Computed values

Cu2Te3 (space group C2/m) by r2SCAN -> mean screening shift of Te 3d5/2 0.01 eV